Computed values

Ta_6 supported on CH3-passivated Si(111), every top-layer Si atom capped by a single CH3 (lowest-energy isomer identified, without surface reaction) was studied in rev-vdW-DF2 (remark: the same calculation in r2SCAN+rVV10 missed its lab check; may include a change of the surface itself; rests on an intact structure that is metastable against reacting with the surface), where its binding energy per atom relative to isolated adatoms (positive = bound) equals 4.93 eV and its binding energy of one atom to the rest of the adsorbed cluster, relative to an isolated adatom (positive if bound) equals 6.01 eV.